First-principles data

crystal, symmetry, case, functional, remark, surface energy [J/m2]
Mo5Ir4Rh, P4/mmm, "(110) facet, 3.9 Å thick", PET-OMAD-S (machine-learned potential), -, 3.03
CrB-type YGe, Cmcm, "(110) surface, 11.8 Å film", PET-OMat-S (machine-learned potential), -, 1.30
Ru4Ni, Immm, "(010) facet, 7.4 Å thick", DFT-HSE06, doubtful: it includes the strain energy of another functional's geometry, 3.19
MoMn2B4, Immm, "(100) facet, 6.0 Å thick", BEEF-vdW, doubtful: it includes the strain energy of another functional's geometry, 3.11